AgGaTeSe (Cc), (110) surface, ending in Ag over Te, from the bulk band edges; r2SCAN+rVV10; E_vac − E_VBM: 5.2 eV
trigonal ZnCuSr₂O₂Se₂(0001) surface (P3m1), terminated by Se over Zn; DFT-r2SCAN; work function φ: 7.0 eV
hexagonal TiPr₃Sb₅(10-11) surface (P6₃/mcm), terminated by Sb over Pr and, on the other side, terminated by PrSb over Sb; r2SCAN+rVV10; mean specific surface energy: 1.01 J/m2; average of the principal surface stresses (mean of both faces, tension positive): 0.7 N/m
cubic ordered InAs₀.₂₅P₀.₇₅(100) surface (P-43m), terminated by half a plane of P over 2 In, from the bulk band edges; DFT-HSE06; E_vac − E_VBM: 5.6 eV
orthorhombic CuErS₂ (Pnma), hydrogen interstitial; DD-RSH-CAM (remark: 4f levels left out); transition level ε(1+/1-) measured from the VBM: 1.97 eV; transition level ε(1+/1-) measured down from the CBM: 1.08 eV
SrGeTeO6 (P312), (0001) surface, ending in half a plane of Sr over 3 O, from the bulk band edges; DFT-HSE06; E_vac − E_VBM: 5.6 eV
orthorhombic CdYCsSe₃ (Cmcm), zirconium substitutional on yttrium, at the allowed chemical potentials that minimize its formation energy; r2SCAN+rVV10 with HSE06 band edges; ΔHf (EF = E_VBM + Eg/2): 0.49 eV
rhombohedral DyKS₂ (R-3m); r2SCAN+rVV10 with HSE06 band edges; p-type Fermi-level pinning energy relative to the valence band maximum: 0.16 eV; n-type doping limit below the CBM: -0.71 eV
rhombohedral Ag₃K₃As₂ (R-3m), arsenic self-interstitial, at the allowed chemical potentials that minimize its formation energy; r2SCAN+rVV10 with HSE06 band edges; ΔHf (EF = E_VBM + Eg/2): 1.89 eV
monoclinic CdAg₂SiTe₂Se₂ (C2), iron substitutional on cadmium; r2SCAN+rVV10 with HSE06 band edges; zero-phonon line for electron capture in charge state +1: 1.17 eV; reorganisation energy λ for electron capture by a centre of charge +1: 0.09 eV; PL peak position for radiative electron capture by the +1 charge state: 1.08 eV; full width at half maximum of the emission band at 300 K for electron capture at charge +1: 0.16 eV
orthorhombic Ga₂ZnO₄ (Imma), vacant oxygen site, 8h site at (0, 0.01, 0.24); r2SCAN with HSE06 band edges (remark: further charges may be stable); no. of unpaired electrons for defect charge +2: 0.00; no. of unpaired electrons for defect charge +1: 1; no. of unpaired electrons for defect charge 0: 0.00
monoclinic EuAl₃B₄O₁₂(110) surface (C2), terminated by O over O, B and O, from the bulk band edges; DFT-r2SCAN; electron affinity: 7.1 eV